When orthorhombic RuWCo2 (space group Pmm2, orthorhombic) (superlattice with a 1 + 1 repeat) is calculated with GGA-PBEsol, the net spin moment is 0.04 μ_B/atom.

We ran PET-MAD-S 1.6 (machine-learned potential) on cubic Pd2AgSn (space group Fm-3m, cubic) and found that its ΔHf is -0.38 eV/atom.